- Sc10FeRu in P-1: DFT-HSE06 formation energy -0.10 eV/atom